Computed values

NH$_2$-terminated α-cristobalite SiO$_2$(101) (4.9 NH$_2$/nm²), band of the torsion of CH3 bonded to N (mixed with the Hf-N stretch of N bonded to two C and Hf; one mode per cell) at the reacting site after the step N-H* + Hf(NEtMe)4 → N-Hf(NEtMe)3* + HNEtMe, 1.6 nm² surface cell by r2SCAN+rVV10 (remark: not checked against measurements; one of several forms of this termination; the product may have lower forms) → infrared intensity (per cell, field normal to the surface) 1.9 km/mol
β-Si$_3$N$_4$(0001) with 6.0 OH/nm² and 6.0 NH/nm², band of the bend of OH bonded to Si (mixed with the Si-O stretch of OH bonded to Si; the lower in wavenumber of 2 such; one mode per cell) at the reacting site after the step O-H* + HfCl4 → O-HfCl3* + HCl, 1.5 nm² surface cell by rev-vdW-DF2 (remark: not checked against measurements; the product may have lower forms) → infrared intensity (per cell, field normal to the surface) 25 km/mol